At the B3LYP-D4/C-PCM with 12 explicit outer waters level, [Sb(OH)₄(H₂O)₂]⁺ in aqueous solution (singlet state, octahedral geometry) shows a d_avg(Sb–OH) of 1.977 angstrom, a mean Sb–O(aqua) distance of 2.133 angstrom, an average number of H-bonds donated to outer-shell waters of 7.7 and an average hydrogen-bond number ⟨NHB⟩ (donor: outer waters, acceptor: solute) of 3.7.